{"compound": "MnIn2", "space_group": "P4/mmm", "method": "PET-OMat-S (machine-learned potential)", "V/N [Å³ per atom]": 20.2}
{"compound": "As₅BGa₃In", "space_group": "R3m, no. 160", "system": "at a pressure of 6 GPa", "method": "DFT-r2SCAN", "volume change [%]": -6.737}
{"compound": "BrCoTe", "space_group": "P3m1, no. 156", "method": "rev-vdW-DF2", "electron band mass [m₀]": 1.33}
{"compound": "La4O3", "space_group": "I4/mmm", "system": "-0.5% biaxial strain in the (001) plane", "method": "optB88-vdW", "density of states within about 0.2 eV of the Fermi energy [states/eV per atom]": 0.691}
{"compound": "La₂O₆SnSr", "space_group": "R3, no. 146", "system": "ordered R3 structure with 67% unlike-atom pairs", "method": "SevenNet-l3i5 (machine-learned potential)", "remark": "doubtful: a label or description may not fit the structure that was computed", "V/N [Å³ per atom]": 16.0}
{"compound": "Bi₂Ge₂Se₅", "space_group": "Cm, no. 8", "method": "DFT-HSE06", "calculated density [g/cm3]": 6.310, "mean NN distance [Å]": 2.642, "a [Å]": 12.95, "lattice parameter b [Å]": 5.773, "c-axis length [Å]": 9.100, "angle between the a and c axes of the conventional cell [deg]": 132.2}
{"compound": "SSe₂", "space_group": "P2₁, no. 4", "system": "-3.6% biaxial strain parallel to (001)", "method": "HSE06+D3", "calculated smallest direct gap [eV]": 2.427, "directionally averaged hole effective mass (harmonic mean) [m₀]": 1.141, "energy relative to the unstrained structure [meV atom⁻¹]": 3.445, "mean in-plane stress σ_∥ (positive = tensile) [GPa]": -0.503}
{"compound": "Ga2Al2BP5", "space_group": "R3m", "method": "DFT-PBEsol", "electron band mass [m₀]": 0.23}
{"compound": "Sc3FeIn", "space_group": "Pm-3m", "system": "on the lattice of La3FeIn", "method": "PBEsol+SOC", "magnetization M [Bohr magnetons per atom]": 0.00}
{"compound": "Rh5Au", "space_group": "P4/mmm", "method": "DFT-PBEsol", "formation energy per atom [eV/atom]": 0.07}
{"compound": "Al₂N₂TaTi₃", "space_group": "P6̄m2, no. 187", "method": "PET-OMat-S (machine-learned potential)", "transverse elastic wave velocity in the polycrystal [km/s]": 4.130, "θ_D from the mean sound velocity [K]": 571.6}
{"compound": "ScWRu", "space_group": "Imma", "method": "DFT-PBEsol", "remark": "doubtful", "mean NN distance [Å]": 2.715, "c-axis length [Å]": 7.088}